Calculated properties

* tetragonal ordered Hf0.5Ti0.5O2 (I4_1/amd, tetragonal): MACE-MPA-0+D3(BJ) (machine-learned potential) volume 12.2 Å³/atom